We ran DFT (r2SCAN) on the (112) surface plane of barium palladium silver antimonide (Ba2Pd4AgSb3) in P-4m2 (PdSb-terminated, with Ba2Pd2AgSb beneath) and found that its vacuum work function is 3.63 eV.